formula  symmetry  case  functional  remark  result
Au2SnF8  P-1, No. 2  two-dimensional crystal, layer number N = 1  DFT (LDA)  doubtful  electron effective mass 2.47 mₑ
Ta3O7F  Cmmm, No. 65  (010) facet, film 16.0 angstroms in thickness  DFT-r2SCAN  -  calculated bandgap 2.79 eV
WNb5C2N4  P3m1, No. 156  neutral C vacancy defect (Vac_C) (next to 6 Nb), 48-atom supercell, elemental reference states  r2SCAN+D3(BJ)-ATM  -  E_f 2.16 eV
YLuO4  Cm, No. 8  -  DFT-HSE06  -  calculated bandgap 5.83 eV
RhWNb6  I4/mmm, No. 139  (100) facet, film 9.1 angstroms in thickness  DFT-r2SCAN  -  surface energy γ 2.47 J/m²
Y3Ni2AuIn3  P31m  neutral Ni vacancy, 27-atom cell  DFT-HSE06  -  density of states N(E) averaged over approximately E_F ± 0.4 eV 0.472 states/eV per atom
In4Mg9  I4/m, No. 87  neutral Mg-on-In antisite defect (Mg_In), supercell size: 39 atoms  HSE12  -  density of states N(E) averaged over approximately E_F ± 0.4 eV 0.325 states/eV per atom
Al3NiCo2  P3m1, No. 156  neutral Al vacancy defect (Vac_Al) (next to 6 Al, 3 Co and 3 Ni), 54-atom supercell, elemental reference states  DFT-r2SCAN  -  E_f 1.72 eV
Ru8V5TaSc2  I4/mmm, No. 139  -  DFT-HSE06  doubtful: it includes the strain energy of another functional's geometry  enthalpy of formation -0.49 eV atom⁻¹
AuMg2Sr  Cmcm, No. 63  (110) facet, film 4.1 angstroms in thickness  DFT-HSE06  doubtful  WF 3.05 eV
Ge5Si2C  Cm, No. 8  neutral Si-on-C antisite defect (Si_C), supercell size: 32 atoms  DFT-PBEsol  doubtful: it relaxed to a cell whose proportions differ from the given one's by over 8%  density of states N(E) averaged over approximately E_F ± 0.4 eV 0.064 states/eV per atom
RuWTa2  Fm-3m, No. 225  neutral Ru-on-W antisite defect (Ru_W), supercell size: 32 atoms  WC  -  density of states N(E) averaged over approximately E_F ± 0.4 eV 0.527 states/eV per atom
dolomite-type BaB2SnO6  -  In on the Sn site (In_Sn), on 1 of 4 sublattice sites  mTASK  -  total spin moment m_s of the cell 1 μB; largest local spin magnetic moment μ_spin 0.093 μB
HfGeN2O  Cc  (010) surface, 12.3 Å film  HSE03  -  calculated minimum direct band gap 2.713 eV
InAg8  I4/mmm, No. 139  (100) facet, film 4.3 angstroms in thickness  DFT-PBEsol  doubtful  density of states N(E) averaged over approximately E_F ± 0.2 eV 0.256 states/eV per atom
Bi2MgTe4  R-3m, No. 166  -  HISS  -  calculated minimum direct band gap 1.352 eV; reciprocal of the direction-averaged inverse hole effective mass 0.356 mₑ